Relaxed structures from a DFT study of Rh(chd) adsorbed on Rh(100)

They can include metastable forms and reference structures, such as a clean host or a free molecule. Learned potentials proposed many of the starting structures, and made any amorphous part.

A slab (C6H8Rh81), relaxed in rev-vdW-DF2 with the first 48 atoms held:
95
Lattice="10.7803 0 0 0 10.7803 0 0 0 25" pbc="T T F"
Rh 0 0 6
Rh 2.695 0 6
Rh 5.39 0 6
Rh 8.085 0 6
Rh 0 2.695 6
Rh 2.695 2.695 6
Rh 5.39 2.695 6
Rh 8.085 2.695 6
Rh 0 5.39 6
Rh 2.695 5.39 6
Rh 5.39 5.39 6
Rh 8.085 5.39 6
Rh 0 8.085 6
Rh 2.695 8.085 6
Rh 5.39 8.085 6
Rh 8.085 8.085 6
Rh 1.347 1.347 7.906
Rh 4.043 1.347 7.906
Rh 6.738 1.347 7.906
Rh 9.433 1.347 7.906
Rh 1.347 4.043 7.906
Rh 4.043 4.043 7.906
Rh 6.738 4.043 7.906
Rh 9.433 4.043 7.906
Rh 1.347 6.738 7.906
Rh 4.043 6.738 7.906
Rh 6.738 6.738 7.906
Rh 9.433 6.738 7.906
Rh 1.347 9.433 7.906
Rh 4.043 9.433 7.906
Rh 6.738 9.433 7.906
Rh 9.433 9.433 7.906
Rh 0 0 9.811
Rh 2.695 0 9.811
Rh 5.39 0 9.811
Rh 8.085 0 9.811
Rh 0 2.695 9.811
Rh 2.695 2.695 9.811
Rh 5.39 2.695 9.811
Rh 8.085 2.695 9.811
Rh 0 5.39 9.811
Rh 2.695 5.39 9.811
Rh 5.39 5.39 9.811
Rh 8.085 5.39 9.811
Rh 0 8.085 9.811
Rh 2.695 8.085 9.811
Rh 5.39 8.085 9.811
Rh 8.085 8.085 9.811
Rh 1.345 1.347 11.733
Rh 4.033 1.34 11.719
Rh 9.433 1.347 11.726
Rh 6.733 1.35 11.739
Rh 1.349 4.043 11.737
Rh 4.044 4.039 11.741
Rh 6.736 4.044 11.747
Rh 9.43 4.047 11.739
Rh 1.35 6.74 11.733
Rh 4.042 6.739 11.73
Rh 6.742 6.737 11.741
Rh 9.441 6.748 11.719
Rh 1.347 9.433 11.731
Rh 4.041 9.431 11.733
Rh 6.737 9.432 11.737
Rh 9.434 9.436 11.733
Rh 2.695 0.001 13.557
Rh 5.382 0.008 13.552
Rh 8.087 0.002 13.555
Rh 10.779 0.002 13.558
Rh 2.697 2.687 13.555
Rh 5.382 2.687 13.603
Rh 8.106 2.674 13.576
Rh 10.779 2.693 13.555
Rh 2.693 5.392 13.554
Rh 5.373 5.408 13.589
Rh 8.095 5.399 13.6
Rh 10.773 5.398 13.551
Rh -0.001 8.086 13.557
Rh 2.695 8.086 13.558
Rh 5.388 8.088 13.554
Rh 8.094 8.083 13.555
Rh 6.705 4.079 15.35
H 7.945 1.133 16.301
H 9.603 2.74 16.264
H 9.069 5.137 16.637
H 5.575 1.77 16.672
C 8.33 4.357 16.84
C 6.383 2.482 16.86
C 7.756 1.896 17.079
C 8.868 2.966 17.059
C 7.069 4.761 17.346
C 6.032 3.763 17.356
H 5 4.035 17.583
H 6.84 5.805 17.565
H 7.75 1.351 18.042
H 9.438 2.959 18.008

A slab (C6H8Rh81), relaxed in rev-vdW-DF2 with the first 48 atoms held:
95
Lattice="10.7803 0 0 0 10.7803 0 0 0 25" pbc="T T F"
Rh 0 0 6
Rh 2.695 0 6
Rh 5.39 0 6
Rh 8.085 0 6
Rh 0 2.695 6
Rh 2.695 2.695 6
Rh 5.39 2.695 6
Rh 8.085 2.695 6
Rh 0 5.39 6
Rh 2.695 5.39 6
Rh 5.39 5.39 6
Rh 8.085 5.39 6
Rh 0 8.085 6
Rh 2.695 8.085 6
Rh 5.39 8.085 6
Rh 8.085 8.085 6
Rh 1.347 1.347 7.906
Rh 4.043 1.347 7.906
Rh 6.738 1.347 7.906
Rh 9.433 1.347 7.906
Rh 1.347 4.043 7.906
Rh 4.043 4.043 7.906
Rh 6.738 4.043 7.906
Rh 9.433 4.043 7.906
Rh 1.347 6.738 7.906
Rh 4.043 6.738 7.906
Rh 6.738 6.738 7.906
Rh 9.433 6.738 7.906
Rh 1.347 9.433 7.906
Rh 4.043 9.433 7.906
Rh 6.738 9.433 7.906
Rh 9.433 9.433 7.906
Rh 0 0 9.811
Rh 2.695 0 9.811
Rh 5.39 0 9.811
Rh 8.085 0 9.811
Rh 0 2.695 9.811
Rh 2.695 2.695 9.811
Rh 5.39 2.695 9.811
Rh 8.085 2.695 9.811
Rh 0 5.39 9.811
Rh 2.695 5.39 9.811
Rh 5.39 5.39 9.811
Rh 8.085 5.39 9.811
Rh 0 8.085 9.811
Rh 2.695 8.085 9.811
Rh 5.39 8.085 9.811
Rh 8.085 8.085 9.811
Rh 1.348 1.349 11.737
Rh 6.738 1.347 11.731
Rh 9.432 1.345 11.733
Rh 4.044 1.35 11.733
Rh 1.343 4.044 11.741
Rh 4.044 4.042 11.73
Rh 6.735 4.041 11.733
Rh 9.425 4.032 11.719
Rh 1.349 6.736 11.746
Rh 4.041 6.742 11.741
Rh 6.737 6.737 11.737
Rh 9.435 6.733 11.739
Rh 1.352 9.431 11.739
Rh 4.053 9.441 11.719
Rh 6.74 9.434 11.733
Rh 9.433 9.433 11.726
Rh 5.391 -0.001 13.557
Rh 2.697 2.693 13.554
Rh 5.391 2.695 13.558
Rh 8.086 2.695 13.557
Rh 10.772 2.697 13.555
Rh 2.712 5.374 13.59
Rh 5.392 5.389 13.554
Rh 8.093 5.382 13.552
Rh 10.771 5.381 13.601
Rh 2.704 8.095 13.601
Rh 5.388 8.094 13.555
Rh 8.087 8.088 13.555
Rh 10.76 8.106 13.574
Rh 2.703 10.773 13.551
Rh 8.087 10.779 13.558
Rh 10.778 10.778 13.555
Rh 1.38 6.705 15.352
H 0.065 9.631 16.246
H 9.221 7.989 16.252
H 2.45 9.063 16.639
H 9.819 5.612 16.65
C 10.539 6.412 16.843
C 1.659 8.334 16.837
C 9.967 7.793 17.046
C 0.272 8.891 17.042
C 1.029 6.047 17.357
C 2.041 7.071 17.354
H 1.284 5.013 17.593
H 3.079 6.829 17.588
H 9.403 7.8 17.998
H 0.262 9.459 17.991

A slab (C6H8Rh81), relaxed in rev-vdW-DF2 with the first 48 atoms held:
95
Lattice="10.7803 0 0 0 10.7803 0 0 0 25" pbc="T T F"
Rh 0 0 6
Rh 2.695 0 6
Rh 5.39 0 6
Rh 8.085 0 6
Rh 0 2.695 6
Rh 2.695 2.695 6
Rh 5.39 2.695 6
Rh 8.085 2.695 6
Rh 0 5.39 6
Rh 2.695 5.39 6
Rh 5.39 5.39 6
Rh 8.085 5.39 6
Rh 0 8.085 6
Rh 2.695 8.085 6
Rh 5.39 8.085 6
Rh 8.085 8.085 6
Rh 1.347 1.347 7.906
Rh 4.043 1.347 7.906
Rh 6.738 1.347 7.906
Rh 9.433 1.347 7.906
Rh 1.347 4.043 7.906
Rh 4.043 4.043 7.906
Rh 6.738 4.043 7.906
Rh 9.433 4.043 7.906
Rh 1.347 6.738 7.906
Rh 4.043 6.738 7.906
Rh 6.738 6.738 7.906
Rh 9.433 6.738 7.906
Rh 1.347 9.433 7.906
Rh 4.043 9.433 7.906
Rh 6.738 9.433 7.906
Rh 9.433 9.433 7.906
Rh 0 0 9.811
Rh 2.695 0 9.811
Rh 5.39 0 9.811
Rh 8.085 0 9.811
Rh 0 2.695 9.811
Rh 2.695 2.695 9.811
Rh 5.39 2.695 9.811
Rh 8.085 2.695 9.811
Rh 0 5.39 9.811
Rh 2.695 5.39 9.811
Rh 5.39 5.39 9.811
Rh 8.085 5.39 9.811
Rh 0 8.085 9.811
Rh 2.695 8.085 9.811
Rh 5.39 8.085 9.811
Rh 8.085 8.085 9.811
Rh 1.346 1.348 11.732
Rh 4.043 1.341 11.737
Rh 6.739 1.349 11.732
Rh 9.433 1.348 11.73
Rh 1.347 4.041 11.726
Rh 4.043 4.04 11.737
Rh 6.737 4.042 11.727
Rh 9.432 4.042 11.732
Rh 1.351 6.738 11.74
Rh 6.734 6.739 11.74
Rh 9.433 6.74 11.738
Rh 1.338 9.444 11.717
Rh 4.043 9.425 11.744
Rh 6.747 9.444 11.716
Rh 9.433 9.434 11.733
Rh 4.043 6.737 11.753
Rh 0 0 13.557
Rh 8.085 0 13.557
Rh 0 2.696 13.558
Rh 2.691 2.69 13.553
Rh 5.394 2.69 13.553
Rh 8.085 2.696 13.558
Rh 2.676 5.351 13.589
Rh 5.408 5.352 13.59
Rh 8.087 5.386 13.555
Rh 10.778 5.386 13.554
Rh 0.007 8.092 13.551
Rh 2.683 8.097 13.599
Rh 5.403 8.099 13.6
Rh 8.078 8.092 13.551
Rh 2.688 10.775 13.554
Rh 5.397 10.776 13.554
Rh 4.044 6.816 15.323
H 1.613 6.913 16.834
H 6.461 7.056 16.843
H 2.836 4.724 16.868
H 5.373 4.802 16.88
C 3.36 5.667 17.041
C 4.79 5.71 17.048
C 2.686 6.915 17.042
C 5.389 6.995 17.048
H 5.12 9.096 17.321
H 2.801 9.022 17.379
C 3.227 8.101 17.805
C 4.775 8.16 17.787
H 2.855 8.044 18.846
H 5.174 8.169 18.819

A slab (C6H8Rh81), relaxed in rev-vdW-DF2 with the first 48 atoms held:
95
Lattice="10.7803 0 0 0 10.7803 0 0 0 25" pbc="T T F"
Rh 0 0 6
Rh 2.695 0 6
Rh 5.39 0 6
Rh 8.085 0 6
Rh 0 2.695 6
Rh 2.695 2.695 6
Rh 5.39 2.695 6
Rh 8.085 2.695 6
Rh 0 5.39 6
Rh 2.695 5.39 6
Rh 5.39 5.39 6
Rh 8.085 5.39 6
Rh 0 8.085 6
Rh 2.695 8.085 6
Rh 5.39 8.085 6
Rh 8.085 8.085 6
Rh 1.347 1.347 7.906
Rh 4.043 1.347 7.906
Rh 6.738 1.347 7.906
Rh 9.433 1.347 7.906
Rh 1.347 4.043 7.906
Rh 4.043 4.043 7.906
Rh 6.738 4.043 7.906
Rh 9.433 4.043 7.906
Rh 1.347 6.738 7.906
Rh 4.043 6.738 7.906
Rh 6.738 6.738 7.906
Rh 9.433 6.738 7.906
Rh 1.347 9.433 7.906
Rh 4.043 9.433 7.906
Rh 6.738 9.433 7.906
Rh 9.433 9.433 7.906
Rh 0 0 9.811
Rh 2.695 0 9.811
Rh 5.39 0 9.811
Rh 8.085 0 9.811
Rh 0 2.695 9.811
Rh 2.695 2.695 9.811
Rh 5.39 2.695 9.811
Rh 8.085 2.695 9.811
Rh 0 5.39 9.811
Rh 2.695 5.39 9.811
Rh 5.39 5.39 9.811
Rh 8.085 5.39 9.811
Rh 0 8.085 9.811
Rh 2.695 8.085 9.811
Rh 5.39 8.085 9.811
Rh 8.085 8.085 9.811
Rh 1.346 1.348 11.733
Rh 4.04 1.347 11.738
Rh 6.738 1.346 11.732
Rh 9.432 1.348 11.73
Rh 1.337 4.034 11.718
Rh 4.043 4.046 11.74
Rh 6.74 4.041 11.725
Rh 9.432 4.041 11.732
Rh 1.355 6.739 11.743
Rh 6.74 6.737 11.737
Rh 9.439 6.737 11.737
Rh 1.335 9.443 11.716
Rh 4.041 9.429 11.74
Rh 6.737 9.431 11.729
Rh 9.431 9.434 11.732
Rh 4.044 6.738 11.753
Rh -0.001 0 13.557
Rh 5.394 0.002 13.555
Rh 8.084 0 13.558
Rh 0 2.695 13.557
Rh 2.688 2.703 13.552
Rh 5.395 2.693 13.554
Rh 8.084 2.695 13.558
Rh 0.005 5.384 13.554
Rh 2.686 5.378 13.597
Rh 5.428 5.372 13.589
Rh 8.089 5.385 13.553
Rh 0.004 8.093 13.553
Rh 2.678 8.099 13.6
Rh 5.428 8.102 13.591
Rh 8.09 8.089 13.554
Rh 2.687 10.773 13.551
Rh 3.962 6.75 15.323
H 3.994 4.313 16.823
H 3.554 9.143 16.849
H 6.103 5.667 16.89
H 5.871 8.194 16.908
C 3.924 5.383 17.035
C 5.128 6.132 17.053
C 4.998 7.557 17.064
C 3.679 8.076 17.05
H 1.807 5.375 17.328
H 1.595 7.684 17.31
C 2.693 5.847 17.779
C 2.547 7.388 17.777
H 2.749 5.464 18.816
H 2.512 7.775 18.813

A slab (C6H8Rh81), relaxed in rev-vdW-DF2 with the first 48 atoms held:
95
Lattice="10.7803 0 0 0 10.7803 0 0 0 25" pbc="T T F"
Rh 0 0 6
Rh 2.695 0 6
Rh 5.39 0 6
Rh 8.085 0 6
Rh 0 2.695 6
Rh 2.695 2.695 6
Rh 5.39 2.695 6
Rh 8.085 2.695 6
Rh 0 5.39 6
Rh 2.695 5.39 6
Rh 5.39 5.39 6
Rh 8.085 5.39 6
Rh 0 8.085 6
Rh 2.695 8.085 6
Rh 5.39 8.085 6
Rh 8.085 8.085 6
Rh 1.347 1.347 7.906
Rh 4.043 1.347 7.906
Rh 6.738 1.347 7.906
Rh 9.433 1.347 7.906
Rh 1.347 4.043 7.906
Rh 4.043 4.043 7.906
Rh 6.738 4.043 7.906
Rh 9.433 4.043 7.906
Rh 1.347 6.738 7.906
Rh 4.043 6.738 7.906
Rh 6.738 6.738 7.906
Rh 9.433 6.738 7.906
Rh 1.347 9.433 7.906
Rh 4.043 9.433 7.906
Rh 6.738 9.433 7.906
Rh 9.433 9.433 7.906
Rh 0 0 9.811
Rh 2.695 0 9.811
Rh 5.39 0 9.811
Rh 8.085 0 9.811
Rh 0 2.695 9.811
Rh 2.695 2.695 9.811
Rh 5.39 2.695 9.811
Rh 8.085 2.695 9.811
Rh 0 5.39 9.811
Rh 2.695 5.39 9.811
Rh 5.39 5.39 9.811
Rh 8.085 5.39 9.811
Rh 0 8.085 9.811
Rh 2.695 8.085 9.811
Rh 5.39 8.085 9.811
Rh 8.085 8.085 9.811
Rh 1.348 1.345 11.726
Rh 4.044 1.345 11.732
Rh 6.74 1.349 11.722
Rh 9.437 1.343 11.72
Rh 1.348 4.039 11.721
Rh 9.431 4.041 11.725
Rh 1.353 6.738 11.729
Rh 6.734 6.735 11.749
Rh 9.435 6.737 11.734
Rh 1.345 9.438 11.723
Rh 4.044 9.426 11.738
Rh 6.743 9.434 11.719
Rh 9.439 9.433 11.726
Rh 4.048 4.053 11.761
Rh 6.728 4.055 11.755
Rh 4.047 6.733 11.752
Rh 8.102 2.676 13.542
Rh 0.01 5.38 13.547
Rh 0.004 8.087 13.549
Rh 8.09 8.102 13.546
Rh 2.693 10.778 13.55
Rh 5.399 10.772 13.549
Rh 0 0.002 13.555
Rh 8.086 0 13.551
Rh 2.683 2.688 13.552
Rh 5.4 2.661 13.556
Rh 10.779 2.694 13.553
Rh 2.659 5.353 13.586
Rh 8.122 5.39 13.558
Rh 2.683 8.099 13.6
Rh 5.42 8.109 13.583
Rh 5.445 5.349 13.738
Rh 3.899 6.792 15.323
H 7.231 4.999 15.656
H 5.726 2.947 15.831
H 3.436 3.667 15.768
C 6.126 5.097 15.757
C 5.511 3.87 16.419
C 5.744 6.356 16.416
H 6.47 7.173 16.435
C 4.005 4.003 16.667
C 3.611 5.41 17.034
C 4.601 6.405 17.273
H 6.029 3.724 17.388
H 3.695 3.317 17.477
H 2.63 5.54 17.501
H 4.429 7.251 17.943

A slab (C6H8Rh81), relaxed in rev-vdW-DF2 with the first 48 atoms held:
95
Lattice="10.7803 0 0 0 10.7803 0 0 0 25" pbc="T T F"
Rh 0 0 6
Rh 2.695 0 6
Rh 5.39 0 6
Rh 8.085 0 6
Rh 0 2.695 6
Rh 2.695 2.695 6
Rh 5.39 2.695 6
Rh 8.085 2.695 6
Rh 0 5.39 6
Rh 2.695 5.39 6
Rh 5.39 5.39 6
Rh 8.085 5.39 6
Rh 0 8.085 6
Rh 2.695 8.085 6
Rh 5.39 8.085 6
Rh 8.085 8.085 6
Rh 1.347 1.347 7.906
Rh 4.043 1.347 7.906
Rh 6.738 1.347 7.906
Rh 9.433 1.347 7.906
Rh 1.347 4.043 7.906
Rh 4.043 4.043 7.906
Rh 6.738 4.043 7.906
Rh 9.433 4.043 7.906
Rh 1.347 6.738 7.906
Rh 4.043 6.738 7.906
Rh 6.738 6.738 7.906
Rh 9.433 6.738 7.906
Rh 1.347 9.433 7.906
Rh 4.043 9.433 7.906
Rh 6.738 9.433 7.906
Rh 9.433 9.433 7.906
Rh 0 0 9.811
Rh 2.695 0 9.811
Rh 5.39 0 9.811
Rh 8.085 0 9.811
Rh 0 2.695 9.811
Rh 2.695 2.695 9.811
Rh 5.39 2.695 9.811
Rh 8.085 2.695 9.811
Rh 0 5.39 9.811
Rh 2.695 5.39 9.811
Rh 5.39 5.39 9.811
Rh 8.085 5.39 9.811
Rh 0 8.085 9.811
Rh 2.695 8.085 9.811
Rh 5.39 8.085 9.811
Rh 8.085 8.085 9.811
Rh 6.749 1.339 11.731
Rh 9.438 1.337 11.733
Rh 1.357 1.351 11.723
Rh 4.058 1.362 11.708
Rh 1.35 4.043 11.727
Rh 4.041 4.047 11.726
Rh 6.734 4.04 11.72
Rh 9.429 4.035 11.717
Rh 1.343 6.741 11.745
Rh 4.032 6.745 11.738
Rh 6.73 6.737 11.732
Rh 9.435 6.741 11.747
Rh 1.345 9.429 11.749
Rh 4.042 9.432 11.739
Rh 6.74 9.426 11.744
Rh 9.436 9.426 11.753
Rh 5.379 0.011 13.547
Rh 10.778 2.69 13.546
Rh 0.002 5.338 13.54
Rh 8.061 5.368 13.539
Rh 0.013 0.039 13.573
Rh 2.734 0.025 13.591
Rh 8.078 0.015 13.573
Rh 2.705 2.697 13.55
Rh 5.395 2.698 13.553
Rh 8.085 2.703 13.551
Rh 2.703 5.391 13.555
Rh 5.385 5.39 13.553
Rh 2.708 8.084 13.605
Rh 5.381 8.084 13.561
Rh 8.081 8.078 13.627
Rh 10.728 7.988 13.699
Rh 1.266 9.55 15.291
H 8.972 10.25 15.441
H 9.92 6.297 15.654
C 9.999 7.398 15.662
C 8.71 8.099 15.686
H 7.872 7.467 16.03
C 8.701 9.508 16.252
C 0.375 7.913 16.397
H 1.192 7.206 16.575
H 7.688 9.777 16.585
C 0.292 9.121 17.14
C 9.723 9.756 17.378
H 9.82 0.06 17.549
H 1.03 9.281 17.936
H 9.328 9.331 18.324
